At the r2SCAN level, Ni2PdCd4 (I4/mmm) (remark: doubtful: the cell and its end members may not have kept one structure) shows an energy relative to the composition-weighted average of Pd3Cd4 and Ni3Cd4 in their Immm forms of 4.804 meV per atom.